First-principles data

interstitial O solute at the 48.9° asymmetric Σ51 GB, (1 -4 0)/(-10 -2 7), in bcc Mo, ML-potential energy ranking 102 of 121 (1 = lowest energy), solute loading 0.81 atoms per nm² by DFT-PBEsol (remark: not checked against measurements) -> segregation energy from its most stable site in bulk Mo (negative if bound) -0.51 eV